PBEsol predicts that a (11-20)-oriented surface of trigonal Al1 B1 In1 P3 in P3m1, trigonal (film thickness 9.3 Å) has an electron affinity (EA) of 4.54 eV.